## Co5La in No. 191, keeping the LaPt5 lattice
AM05 results
total magnetic moment per atom: 1.28 μB/atom
experimental value: unstrained Co5La (phase not stated): saturation moment per atom = 1.18 μB (4.2 K)

## Nb2Ta2Li3NaO12 in No. 8, under biaxial strain of +3% in the (001) plane
DFT (PBE) results
unit-cell parameter a: 13.87 angstrom
unit-cell edge length b: 7.084 angstrom
c-axis lattice parameter: 7.711 angstrom
ρ_calc: 4.155 g cm⁻³
average nearest-neighbor distance ⟨dNN⟩: 1.928 angstrom
min. O–1NN distance: 1.788 angstrom